Simulation summary

a V_N–H complex near the Si3N4/polar Al0.25Ga0.75N interface (1.4 Å inside Al0.25Ga0.75N from interface 1, where its (0001) metal face meets Si3N4) was studied in DFT-r2SCAN (remark: one site in one model; the passivant doesn't stay bonded at the defect; its depth differs with its charge; this method missed its lab check), where its N-H bond length (charge state +2) equals 1.033 Å, its harmonic N-H stretch wavenumber (charge state +2) equals 3168 cm-1, its anharmonic N-H stretch wavenumber (charge state +2) equals 2935 cm-1, its harmonic N-D stretch wavenumber (charge state +2) equals 2315 cm-1 and its anharmonic N-D stretch wavenumber (charge state +2) equals 2191 cm-1.